{"compound": "wurtzite AlN", "space_group": "P63mc", "system": "Ge on Al's site next to S on N's site, charge -1, spin 1/2, about Cs symmetry, nucleus: S with 3 Al at 2.18 to 2.20 Å and 1 Ge at 2.52 Å, part of the defect, 2.52 Å from the atom with the most spin", "method": "PBEsol on HSE06 geometries", "remark": "the isotropic part lacks core polarization", "isotropic ³³S hyperfine constant [MHz]": 75.3, "b(³³S) [A∥ = a + 2b] [MHz]": 5.90}